First-principles data

- bare Ru(0001) surface relative to amorphous SiO2 with 4.1 OH nm⁻², initial uptake of (tert-butylimido)tris(dimethylamido)tantalum after the inhibitor aniline (100 Pa; a layer with a one-molecule gap in each cell wherever it stays), precursor gas at 10 Pa: transition-state theory on rev-vdW-DF2//r2SCAN+rVV10 (no better than guessing on published processes) (remark: this method missed its lab check on sticking probabilities; first steps on ideal surfaces, not a film's selectivity; one patch of a glass that a learned potential made; the limits are for a further step that takes 1 s or no time; the slab has a lower form; this approach missed its lab check on selectivity; uptake on Ru(0001) may be too high) lower bound on log10 of the ratio of uptake rates, Ru(0001) to SiO2, at 250 °C -7.4, lower bound on log10 of the ratio of uptake rates, Ru(0001) to SiO2, at 350 °C -9.7, upper bound of log_10(r_Ru(0001)/r_SiO2), r = uptake rate, at 250 °C 0.0, upper bound of log_10(r_Ru(0001)/r_SiO2), r = uptake rate, at 350 °C -0.5